Simulation summary

When Pb2SnSiP4 [I-4] is calculated with r2SCAN meta-GGA (remark: doubtful: the gap is so narrow that the bands may be inverted), the hole mass (harmonic mean over directions) is 0.482 m_e.

When Na₄BaAs₂ [R3̄m, no. 166] is calculated with r2SCAN meta-GGA, the hole mass (harmonic mean over directions) is 0.696 m_e.

When rock-salt CsF [Fm3̄m, no. 225] is calculated with DFT (PBEsol), the hole mass (harmonic mean over directions) is 1.809 m_e.

When AsS₂ [C2/m, no. 12] (uniaxial strain ε = +1% along [010]) is calculated with r2SCAN+D3(BJ), the hole mass (harmonic mean over directions) is 0.414 m_e, the energy relative to the unstrained cell is 0.533 meV/atom and the uniaxial stress, positive in tension is 0.797 GPa.

We ran GLLB-SC on BeZnSiGeAs₄ [P1, no. 1] and found that its hole mass (harmonic mean over directions) is 0.199 m_e.

We ran r2SCAN meta-GGA on CsK₂MnO₄ [I4̄2m, no. 121] (remark: doubtful) and found that its hole mass (harmonic mean over directions) is 3.116 m_e.

We ran DFT (PBEsol) on Pb₂FeAsO₆ [Fm3̄m, no. 225] (remark: not the ground state; doubtful) and found that its hole mass (harmonic mean over directions) is 0.665 m_e.

We ran DFT (PBEsol) on V₂Si₂O₇ [Fd3̄m, no. 227] (remark: doubtful) and found that its hole mass (harmonic mean over directions) is 3.376 m_e.

When Sr₃In₂O₆ [I4/mmm, no. 139] is calculated with r2SCAN meta-GGA, the hole mass (harmonic mean over directions) is 0.875 m_e.

When BaPtO₃ [P6₃22, no. 182] is calculated with DFT (PBEsol), the hole mass (harmonic mean over directions) is 1.903 m_e.

When stillwellite-type CaBPO₅ is calculated with DFT-LDA, the hole mass (harmonic mean over directions) is 1.332 m_e.

When Sr₂AlNbO₆ [C2/m, no. 12] is calculated with DFT (PBEsol) (remark: doubtful), the hole mass (harmonic mean over directions) is 1.258 m_e.

We ran DFT (PBEsol) on Lu₆TeO₁₂ [R3̄, no. 148] and found that its hole mass (harmonic mean over directions) is 2.100 m_e, its shear modulus (Hill average) is 76.24 GPa, its Young's modulus (Hill average) is 197.4 GPa, its elastic constant C11 is 257.9 GPa and its elastic constant C12 is 126.9 GPa.

When CuH [P6₃mc, no. 186] ((0001) in-plane biaxial strain of +1.2%) is calculated with TPSS, the hole mass (harmonic mean over directions) is 0.496 m_e.

When GeO₂ [P2₁/c, no. 14] is calculated with r2SCAN meta-GGA (remark: doubtful), the hole mass (harmonic mean over directions) is 2.768 m_e.

When ScSeTe [P-1] is calculated with mTASK, the hole mass (harmonic mean over directions) is 0.229 m_e.